DFT results

ordered Sn0.375Ge0.25Si0.375 in Cm by r2SCAN+rVV10 -> formation energy 0.12 eV atom⁻¹
MnZnSi in P4/nmm by DFT-LDA (remark: not the ground state; doubtful: it includes the strain energy of another functional's geometry) -> formation energy -0.11 eV atom⁻¹
ordered In1.5Ga0.5Ge2O7 in R-3m by MACE-MPA-0 (machine-learned potential) -> formation energy -1.75 eV atom⁻¹
Al4As3Sb in Amm2 by rSCAN (remark: doubtful: it includes the strain energy of another functional's geometry) -> formation energy -0.51 eV atom⁻¹
Al2 La1 Pd5 in I4/mmm by optB88-vdW (remark: doubtful: it includes the strain energy of another functional's geometry) -> formation energy -0.88 eV atom⁻¹
Ag4 La1 Mg2 Sr5 in I4/mmm by HSE06 hybrid DFT -> formation energy -0.16 eV atom⁻¹
Ga3 Mg2 Ru1 in R-3m by GGA-PBEsol -> formation energy -0.31 eV atom⁻¹
Al1 Ge5 Ni4 Ru2 in I4/mmm by GGA-PBEsol -> formation energy -0.26 eV atom⁻¹
Cd1 Pb2 Se3 in P-3m1 by GGA-PBEsol -> formation energy -0.51 eV atom⁻¹
Hf1 Mo1 S2 Te2 in P-3m1 by rVV10 -> formation energy -0.58 eV atom⁻¹
CaPd2Zn2 in I4/mmm by PET-OMat-S (machine-learned potential) -> formation energy -0.55 eV atom⁻¹
RhNi2Co3 in P4/mmm by GGA-PBEsol -> formation energy 0.06 eV atom⁻¹
Se2 Te2 W1 Zr1 in P-6m2 by HSE06 hybrid DFT (remark: doubtful: it includes the strain energy of another functional's geometry) -> formation energy -0.56 eV atom⁻¹
ordered Li0.5K1.5S in P-4m2 by DFT-LDA (remark: doubtful: it includes the strain energy of another functional's geometry) -> formation energy -1.11 eV atom⁻¹
As1 H2 O6 P1 Zr1 in P3m1 by rVV10 -> formation energy -1.90 eV atom⁻¹
Cd5ZnSe2Te4 in P3m1 by PET-OMAD-S (machine-learned potential) -> formation energy -0.43 eV atom⁻¹
Ru1 Sc2 Zn2 in I4/mmm by BEEF-vdW -> formation energy -0.44 eV atom⁻¹
Mg2 N3 Ta1 in Cmc2_1 by r2SCAN+SOC (remark: doubtful: it includes the strain energy of another functional's geometry) -> formation energy -1.27 eV atom⁻¹
ordered Rb0.5K0.5CaAs in P4mm by WC (remark: doubtful: it includes the strain energy of another functional's geometry) -> formation energy -0.85 eV atom⁻¹
Br3 Ca1 Sb1 Sr2 in P4/mmm by PET-OMAD-S (machine-learned potential) -> formation energy -1.82 eV atom⁻¹
cubic CsO4Cl by PBEsol+D3(BJ) -> formation energy -0.85 eV atom⁻¹; vs expt.: CsO4Cl (Pnma): formation enthalpy -443.1 kJ/mol (298 K)
ordered Cs0.5K0.5H in R3m by MACE-MPA-0+D3(BJ) (machine-learned potential) -> formation energy -0.28 eV atom⁻¹
Pt1 S4 Sn1 in Imma by GGA-PBEsol -> formation energy -0.45 eV atom⁻¹
Ba2 Br1 Lu1 O3 in P4/nmm by HSE06 hybrid DFT (remark: doubtful: it includes the strain energy of another functional's geometry) -> formation energy -3.02 eV atom⁻¹
dolomite-type BaB2TiO6 by HSE06 hybrid DFT -> formation energy -2.98 eV atom⁻¹
ordered Ba0.5Ca0.5Mg3La2 in I4/mmm by WC -> formation energy -0.08 eV atom⁻¹
O8 Sr3 Ta1 V1 in R3m by r2SCAN+D3(BJ)-ATM -> formation energy -3.19 eV atom⁻¹
Ag3 Rb3 Sb2 in R-3m by HSE06 hybrid DFT (remark: doubtful: it includes the strain energy of another functional's geometry) -> formation energy -0.40 eV atom⁻¹
Cu9 Rh2 Sn1 in Immm by GGA-PBEsol -> formation energy 0.03 eV atom⁻¹
Ca2 Sb2 Sr1 in P-3m1 by GGA-PBEsol -> formation energy -1.04 eV atom⁻¹
Mo1 S4 Sn1 in Pm by HSE06+D3(BJ) -> formation energy -0.45 eV atom⁻¹
B1 Co3 Sc1 in Pm-3m by rSCAN -> formation energy -0.29 eV atom⁻¹